Calculations on TiMoCN (P4/mmm) with PET-OMAD-S (machine-learned potential) (remark: without LO-TO splitting) yield a highest zone-center phonon of 619 cm-1.
With PET-MAD-S 1.6+D3(BJ) (machine-learned potential), we obtain for C2H6Cl2SO (P21) (at 4 GPa) (remark: without LO-TO splitting) a highest zone-center phonon of 3240 cm-1.